LaCI, neutral La vacancy in a sheet, 24-atom cell, from the pure elements | DFT-PBEsol | E_form 4.75 eV
alpha-Mn-type Re24Ti5, neutral vacancy on the Ti sublattice (V_Ti) (next to 12 Re and 4 Ti), supercell of 29 atoms, under rhenium-rich conditions | PET-MAD-S 1.6 (machine-learned potential) | E_form 3.47 eV
Be2Si2As3P (space group Pm), neutral vacancy on the Si sublattice (V_Si) (next to 3 As and 1 P), 32-atom simulation cell, with respect to the elemental phases | DFT-PBEsol | E_form 2.40 eV
Ti4NbN5 (space group R-3m), neutral antisite Nb on the Ti sublattice (Nb_Ti) (site 2 of 2), 40-atom simulation cell, with respect to the elemental phases | DFT-r2SCAN (remark: doubtful: it includes the strain energy of another functional's geometry) | E_form 1.67 eV
cubic SrTiO3 (space group Pm-3m), neutral Sr-on-Ti antisite, 40-atom cell, from the pure elements | MACE-MPA-0 (machine-learned potential) | E_form 9.22 eV
Pd2TeSe3 (space group P21), neutral Se vacancy (site 2 of 3), 24-atom cell, from the pure elements | DFT-PBEsol (remark: doubtful: it includes the strain energy of another functional's geometry) | E_form 1.81 eV
MoSi4C5 (space group P3m1), neutral antisite C on the Si sublattice (C_Si) (site 2 of 4), 40-atom simulation cell, with respect to the elemental phases | DFT (LDA) (remark: doubtful: it includes the strain energy of another functional's geometry) | E_form 4.28 eV
rhombohedral lithium niobate (space group R3c), neutral antisite Li on the Nb sublattice (Li_Nb), 40-atom simulation cell, with respect to the elemental phases | DFT-PBEsol (remark: doubtful: it includes the strain energy of another functional's geometry) | E_form 12.59 eV